We ran transition-state theory on RPBE//r2SCAN+rVV10 on the reaction SiH2Cl2(g) → SiHCl2* + H* (dissociative adsorption) at the two atoms of one dimer (bare Si and bare Si) on clean Si(001)-2×1 with one As atom just underneath the site (A = 2.36 nm² per surface cell) (remark: r2SCAN+rVV10 missed its lab check on barriers) and found that its log10(rate/s⁻¹) per free site from the gas at 1 Torr, 400 °C is -3.0, its log10(rate/s⁻¹) per free site from the gas at 1 Torr, 600 °C is -2.0, its log10(rate/s⁻¹) per free site from the gas at 1 Torr, 800 °C is -1.3 and its log10(rate/s⁻¹) per free site from the gas at 1 Torr, 1000 °C is -0.8.
We ran harmonic transition-state theory on optB88-vdW//rev-vdW-DF2 on the reaction dmap* → CH3CHCH2N(CH3)CH3* + O* on Al-terminated θ-CuAl2(001) (dmap: 1-dimethylamino-2-propoxide) (remark: the same calculation in rev-vdW-DF2 missed its lab check on barriers; a structure isn't fully relaxed) and found that its lg(k_fwd/s⁻¹) at 200 °C is 4.5, its lg(k_fwd/s⁻¹) at 300 °C is 6.2, its lg(k_fwd/s⁻¹) at 400 °C is 7.3 and its log₁₀(k_−1/s⁻¹), reverse step, per site with θ = 1 for each reacting adsorbate, T = 300 °C is -6.7.